formula & symmetry & system & method & remark & result \\
\hline
monoclinic HfO2 & P21/c & Sr on Hf's site next to a vacancy of O, charge +1, spin 1/2, on the O site with 3 Hf at a mean 2.08 Å, about C1 symmetry, nucleus: Sr with 7 O at 2.29 to 3.08 Å, part of the defect, 2.34 Å from the atom with the most spin & DD-PBE0 on HSE06 geometries & this charge is never the stable one & Voronoi atomic spin population ρ 0.011 electrons \\
monoclinic ZrO2 & - & interstitial sulfur diffusion, path: the lowest for long-range travel within one plane, charge +2 & r2SCAN & a rival form or path lies close; not checked against measurements & Em(ΔV/V0 = -1.5%, hydrostatic strain) 2.587 eV; Em(ΔV/V0 = +1.5%, hydrostatic strain) 2.225 eV; migration energy at +2% biaxial strain in the (001) plane 2.283 eV; hopping barrier at ε = -1% under uniaxial stress σ ∥ [100] 2.387 eV; hopping barrier at ε = +1% under uniaxial stress σ ∥ [100] 2.460 eV \\
(2×2)-O/Ru(0001) (0.25 ML, hcp hollow) & - & surface Ru atom (bonded to 9 Ru, and to C of the adsorbate; 1.2 Å below the adsorbate-free surface's top heavy atom) beside reacted Hf(MeCp)2Me(OMe) (split into C13H17HfO (on O) and CH3 (on Ru)), coverage 0.57 × 10¹⁴ cm⁻² & r²SCAN ΔSCF on r²SCAN+rVV10 geometries & its lab check passed, but had no case like this; other products may be lower & Ru 3d5/2 BE (vs. EF, one-point calibration to experiment) 279.64 eV; ΔBE(Ru 3d5/2) vs. the substrate peak -0.35 eV; Ru 3d5/2 CLS in the initial-state approximation, relative to the substrate peak -0.32 eV; final-state contribution to the Ru 3d5/2 core-level shift relative to the substrate peak -0.03 eV \\
bilayer of GaSe-type Ga2SSe (Se-Ga-Ga-S from the bottom) on ZrS2 in AbC AccA stacking & - & stacking sequence read from the bottom up, capital letters denote anions, lattice-matched by strain & rev-vdW-DF2 & not checked against measurements; sensitive to the choice of valence shells & d_int (distance between the layers' facing atomic planes) 3.066 angstrom \\
SiH3N(CH3)2/CO-covered tetragonal MoSi2(112) (Si-terminated, 8.1 CO/nm²) & - & in-plane cell area 1.24 nm² & r²SCAN+rVV10//rev-vdW-DF2 & the same calculation in rev-vdW-DF2 missed its lab check on clean surfaces; the surface itself rearranges; the layer rearranges into a lower form than its reference; the layer has a lower arrangement that the search missed; may include a further rebuilding of the surface; it binds differently on the clean surface & shift in adsorption energy vs. the clean surface (positive if weaker) 0.97 eV \\
gaseous Hf(NMe2)2(O2CH) & - & name: bis(dimethylamido)(formato)hafnium & ωB97M-V//ωB97X-D3(BJ) & not checked against measurements & adiabatic ionization energy (AIE) 5.04 eV \\
Si-I & - & aluminum–lithium defect pair (Al(Si)–Li(i)), charge 0, C3v symmetry, local vibrational mode: the only one, shared by the defect's Al and Li & r2SCAN & - & harmonic vibrational wavenumber 532 cm^-1; harmonic vibrational frequency (64-site supercell, single k-point) 544 cm^-1; harmonic frequency with ⁶Li replacing ⁷Li at the defect's Li site 542 cm^-1; ω_harm (²⁸Si → ³⁰Si at one Si 2.37 Å from defect Al) 529 cm^-1 \\
a single W adatom on Ag(110) & - & - & PBEsol & the same calculation in r2SCAN+rVV10 missed its lab check on metal adatoms; the adatom is metastable, as it's lower once it enters or rearranges the surface & Eb of the adatom relative to the free atom (negative = bound) -3.649 eV \\
reaction Ti(CH3)Cp2* → TiCp2* + CH3* on Si/Ti-terminated Ti5Si3(0001) & - & - & optB88-vdW//rev-vdW-DF2 & the same calculation in rev-vdW-DF2 missed its lab check; the program warned about an electronic state; an adsorbate's ring lies on the surface, and has nearly left its metal & activation energy from the adsorbed reactant 0.60 eV \\
clean (110) surface of molybdenum & - & surface Mo atom (bonded to 10 Mo, and to Cl of the adsorbate; level with the adsorbate-free surface's top heavy atom; one of 9 alike) beside reacted GeCl4 (split into Ge (on Mo) and 4 × Cl (on Mo)), coverage 0.89 × 10¹⁴ cm⁻² & PBEsol ΔSCF on r²SCAN+rVV10 geometries & its lab check passed, but had no case like this; other products may be lower & Mo 3d5/2 BE (vs. EF, one-point calibration to experiment) 227.70 eV; ΔBE(Mo 3d5/2) vs. the substrate peak -0.20 eV \\
amorphous In-Ga-Zn oxide (In:Ga:Zn = 1:1:2) & - & Ga atom (neighbours O at 1.90, 2.00, 2.03, 2.09 and 2.17 Å; H at 1.72 Å; nearest metal In at 2.93 Å; 1.72 Å from the defect) at interstitial H (charge -1; as H on metal; nearest metals Ga at 1.7 Å, Zn at 2.2 Å, In at 2.2 Å, Zn at 2.8 Å and In at 3.1 Å) & r2SCAN & such values missed their lab check; a learned potential made the glass; usually not the lowest form at this charge; the sign means little, as η is near 1 & ⁷¹Ga NMR quadrupolar coupling parameter C_Q 22.0 MHz; electric-field-gradient (EFG) asymmetry η 0.95 \\
ordered Hf0.5Zr0.5O2 & Pc & tantalum–vacancy defect pair (Ta(Hf)–V(O)), polar orthorhombic phase, Hf and Zr in alternate (001) planes, charge -1, on the O site with 2 Hf at 2.12 to 2.24 Å and 2 Zr at 2.15 to 2.26 Å, atom: Ta with 6 O at 1.96 to 2.63 Å, part of the defect & r²SCAN ΔSCF & such values missed their lab check, which had only other elements; the frozen core may make Ta's shifts 10 to 20% too large & ΔEB(Ta 4f) relative to Ta_Hf (q = +1) -2.98 eV; initial-state Ta 4f binding-energy shift with respect to the Ta_Hf defect with charge +1 -2.29 eV; final-state contribution to the Ta 4f core-level shift relative to Ta on the Hf site in charge state +1 -0.69 eV \\
wurtzite GaN & P6_3mc & calcium–lithium defect pair (Ca(Ga)–Li(Ga)), charge -2, spin 1/2, about Cs symmetry, nucleus: Ca with 5 N at 2.19 to 2.93 Å, part of the defect, 2.19 Å from the atom with the most spin & HSE06 & - & ⁴³Ca quadrupolar coupling constant CQ 1.93 MHz; EFG asymmetry (Vxx − Vyy)/Vzz 0.56; Voronoi atomic spin population ρ 0.043 electrons; atomic s spin population ρs (PAW sphere) 0.009 electrons; Np↑ − Np↓ in the atom's PAW sphere 0.011 electrons; d contribution to the site's PAW-sphere spin magnetisation 0.028 electrons \\
amorphous InGaZnO4 with 6.9 OH per nm² & - & surface O atom (bonded to Ga, and to Zr of the adsorbate; 0.6 Å below the adsorbate-free surface's top heavy atom) beside the adsorbed product of the step O-H* + O-Zr(NMe2)3* → (O)2Zr(NMe2)2* + HNMe2 (earlier: Zr(NMe2)4 binds at O-H and loses NMe2 as HNMe2), coverage 0.86 per nm² & r²SCAN+rVV10 & one small patch, and a learned potential made the glass; the surface is metastable, as it has a lower form; the product may have lower forms & length of the O–Ga bond 1.79 angstrom; O–Zr bond length to the adsorbate 1.96 angstrom \\
additional N atom in a-W64B20N16 & - & 1.98, 2.00 and 2.12 Å from nearby tungsten atoms, at the highest TS of one cell's lowest-barrier percolating path & r2SCAN & a learned potential made the glass & ν_imag of N, frozen host, lowest of three modes 325 cm^-1; N vibrational frequency (host atoms fixed, middle of three modes) 538 cm^-1; highest of the three local vibrational mode (LVM) frequencies of N in the frozen host 653 cm^-1 \\
α-Ge & - & platinum at a substitutional site (Pt(Ge)), at the measured lattice, charge +1, spin 1/2, about C3v symmetry, nucleus: Ge with 1 Pt at 2.41 Å and 3 Ge at 2.46 Å, 2.41 Å from the atom with the most spin & DD-PBE0 on HSE06 geometries & sensitive to the k-mesh; rough, as it's sensitive to the k-mesh; the isotropic part lacks core polarization & ⁷³Ge Fermi contact hyperfine interaction -58.9 MHz; ⁷³Ge axial hyperfine parameter b (defined by A∥ = a + 2b) -8.45 MHz \\
W-site Bi in amorphous W50Si20N30 & - & averaged over the different sites & RPBE on r²SCAN geometries & not checked against measurements; a learned potential made the glass; other atoms move most in some hops; only 1 site gave a value; sites were chosen for an easy hop of the host's atom & migration barrier into a neighboring W vacancy 1.23 eV \\
α-cristobalite SiO2(101) surface with 4.9 single silanol groups per nm² & - & band of the O-H stretch of weakly hydrogen-bonded OH bonded to Si (the lower in wavenumber of 2 such; one mode per cell) at the reacting site before the step Ge-O-H* + HfCl4 → Ge-O-HfCl3* + HCl (earlier: GeCl4 binds at O-H and loses Cl as HCl, then H2O replaces the grafted group's Cl with OH, releasing HCl (three times)), in-plane cell area of 1.6 nm² & rev-vdW-DF2 & - & mean bond length ⟨r⟩ of the stretching bonds 0.981 angstrom \\
MgF2(110) & - & reaction Mg(OH)* + F* → Mg vacancy + MgF(OH)(g) at a top Mg atom (originally bonded to 5 F), surface area of 1.58 nm² per cell & RPBE//r²SCAN+rVV10 & not checked against measurements & energy change on desorption of the etch product 4.42 eV \\
amorphous oxide of Ga and Zn in the atomic ratio 5:1 & - & Ga atom (bonded to 4 O at 1.81 to 1.85 Å), quenched structure 5, no defects & LAK on r²SCAN geometries & such values missed their lab check; a learned potential made the glass & ⁷¹Ga NMR quadrupolar coupling parameter C_Q 13.3 MHz \\
atomic I adsorbed on Si-terminated CoSi2(111) precovered with 3.4 (EtCp) per nm² & - & in-plane cell area 1.49 nm² & optB88-vdW//rev-vdW-DF2 & the same calculation in rev-vdW-DF2 missed its lab check on clean surfaces; the layer has a lower arrangement that the search missed & ΔE_ads (negative for stable adsorption) -2.41 eV \\
amorphous oxide of In and Zn in the atomic ratio 1:3 & - & O atom (bonded to 1 In and 3 Zn; 3.67 Å from the defect) at interstitial H (charge -1; as H on metal; nearest metals In at 1.8 Å, Zn at 2.5 Å, Zn at 2.6 Å, Zn at 2.7 Å and Zn at 3.2 Å) & r2SCAN & not checked against measurements; a learned potential made the glass; usually not the lowest form at this charge; without the cell's charged background, about 0.2 eV higher per unit of positive charge; with the core hole its sign may differ & ΔEB(O 1s, initial state) with respect to the pristine-film O average 0.16 eV; O 1s binding energy shift in the initial-state approximation, relative to the same atom without the defect -0.11 eV \\
clean (111) surface of iridium & - & band of the umbrella of CH3 bonded to Ir (one mode per cell) at the reacting site before the step Me* + H* → CH4 (earlier: CH4 dissociates at a bond to H), in-plane cell area of 1.0 nm² & PBEsol & such values missed their lab check in r2SCAN+rVV10 & ω_harm 1148 cm^-1 \\
AlSb & F-43m & P on Al's site, charge +1, 1 unpaired electron, no free-carrier scattering, 1e20 defects/cm³ & r²SCAN + T-matrix and Boltzmann transport & this method missed its lab check on dopants that give free carriers; the defect's scattering is probably a little low; leaves out scattering by the defect's spin or reorientation & LTC at 300 K with the defect modelled solely by changes in interatomic force constants 25.2 W m-1 K-1 \\